Computed values

wurtzite AlN (P63mc), Ba on Al's site by DFT-r2SCAN (remark: this charge state isn't settled) -> nearest-neighbor Ba-N distance (charge state +3) 2.37 Å, displacement of Ba from the lattice site in charge state +3 0.03 Å